Simulation summary

With DFT-PBEsol, we obtain for the C_Al defect in w-aluminum nitride (net charge +1 e) a shortest C–N interatomic distance of 1.55 Å, a C–N stretching force constant for the nearest N atom of 3.5 eV/Å², a d(C–N) for the 2nd–4th nearest N atoms of 1.58 Å and a C–N stretching force constant for the 2nd to 4th nearest N atoms of 0.7 eV/Å².
With DFT-PBEsol, we obtain for the C_Si defect in beta-silicon nitride (net charge -2, off-centre C in the optimised geometry) a minimum carbon–nitrogen separation within the combined coordination environment of C and its starting site of 1.50 Å, a stretching constant k(C–N) for the nearest N among atoms neighboring C or its starting site of 10.7 eV/Å², an interatomic distance from C to its 2nd nearest N among the neighbours of C and of its original site of 1.50 Å, a spring constant for stretching between carbon and the 2nd closest nitrogen atom adjacent to it or to its initial position of 10.1 eV/Å², an interatomic distance from C to its 3rd nearest N among the neighbours of C and of its original site of 1.51 Å and a C–N stretching force constant for the 3rd nearest N among the neighbors of C and of its initial site of 7.9 eV/Å².